Calculated properties

Calculations on S<sub>4</sub>O<sub>12</sub> [P-42<sub>1</sub>c] with r2SCAN+D4 yield a lattice energy of 100.7 kJ/mol and a lattice energy without the dispersion term of 36.8 kJ/mol.